First-principles data

We ran DFT-PBEsol on CGaTi2 (R3m) (-2% axial strain in the [1-100] direction) and found that its calculated energy band gap is 0.00 eV. We ran SOGGA on SbVZr2 (P4/mmm) and found that its density of states N(E) averaged over approximately E_F ± 0.2 eV is 0.743 states/eV per atom and its Fermi velocity averaged over the Fermi surface is 3.156 10⁵ m/s. When NiTi2W3 (C2) is calculated with EAM (force field) (remark: doubtful), the mean atomic volume is 16.0 A^3/atom. We ran rev-vdW-DF2 on Hf3Se9TeTi2 (P3m1) and found that its cell length a is 3.679 Å, its lattice parameter c is 31.00 Å, its density is 6.716 g cm⁻³, its average distance from each atom to its closest neighbor is 2.640 Å, its minimum first-shell distance around Ti is 2.541 Å and its maximum first-shell bond length around titanium is 2.806 Å. When N5WZr4 (R-3m) is calculated with SOGGA (remark: doubtful: it includes the strain energy of another functional's geometry), the enthalpy of formation is -1.58 eV per atom. When PtTi (R-3m) is calculated with HISS, the density of states N(E) averaged over approximately E_F ± 0.4 eV is 0.876 states/eV per atom. When Ca2NiO4 (I4/mmm) (FM ordering) is calculated with DFT-HSE06 (remark: doubtful: the run may have ended in a false, metastable or unconverged electronic or spin state), the max. atomic spin moment m_s is 0.120 μB. We ran DFT-r2SCAN on MgHg3Se2Te2 (Cmm2) (remark: doubtful) and found that its optical constant k at λ = 589 nm is 1.118. We ran DFT-r2SCAN on Hf2S4SnTe2 (P3m1) and found that its calculated energy band gap is 0.00 eV. We ran DFT-PBEsol on CuPdV2 (P4/mmm) and found that its density of states N(E) averaged over approximately E_F ± 0.2 eV is 0.979 states/eV per atom, its Fermi velocity averaged over the Fermi surface is 3.125 10⁵ m/s, its arithmetic mean of the Voigt and Reuss shear moduli is 77.97 GPa, its Young's modulus E in the Hill approximation is 207.7 GPa, its stiffness matrix element C11 is 247.9 GPa and its stiffness matrix element C12 is 208.3 GPa. When AuNi3Sn2 (P6/mmm) is calculated with LDA+SOC (remark: doubtful), the density of states N(E) averaged over approximately E_F ± 0.2 eV is 0.627 states/eV per atom. When As4O7S (P-1) is calculated with SOGGA, the electron effective mass is 1.12 m_0. When Cd4Se2SnTe3 (R3m) (constrained to the Pb4SnSe2Te3 lattice) is calculated with DFT-HSE06, the calculated minimum vertical band gap is 0.581 eV. When H-type La2Si2O7 (P-1) (-1.5% uniaxial strain along [010]) is calculated with TM, the calculated energy band gap is 5.00 eV. When CSe2 (Pna2_1) is calculated with PET-OMat-S (machine-learned potential) (remark: doubtful: it includes the strain energy of another functional's geometry), the E − E(Pnma) is 0.19 meV/atom. When AuGaHg2S4 (I-42m) is calculated with DFT-PBEsol, the mean atomic volume is 23.3 A^3/atom. We ran DFT-r2SCAN on Nb2SSe9Sn3 (P3m1) ((0001) plane strained biaxially by +3%) and found that its calculated energy band gap is 0.00 eV. We ran r2SCAN+D3(BJ)-ATM on C6H6IP (P2_1/m) and found that its harmonic mean of the directional hole effective masses is 3.056 m_0. We ran r2SCAN+D3(BJ) on As2C2F12N2Te4 (P2_1/c) (at 4 GPa) and found that its electron effective mass is 1.07 m_0. We ran TM on InLa5Se4 (I4/m) (remark: doubtful: it includes the strain energy of another functional's geometry) and found that its enthalpy of formation is -1.72 eV per atom. When fcc Ar (Fm-3m) is calculated with HSE06+BSE, the optical constant k at λ = 193 nm is 0.000. When MgPb4SSe4 (I4/m) ((001) plane strained biaxially by +0.5%) is calculated with PET-OMAD-S (machine-learned potential), the energy relative to the unstrained structure is 0.554 meV/atom and the direction-averaged in-plane stress σ_ip (positive for tension) is 0.660 GPa. When FeNi4Rh (Amm2) is calculated with DFT-PBEsol, the magnetic moment per atom is 1.03 μB per atom. We ran DFT-HSE06 on FeNb2Ni9 (P4/mmm) and found that its calculated energy band gap is 0.00 eV.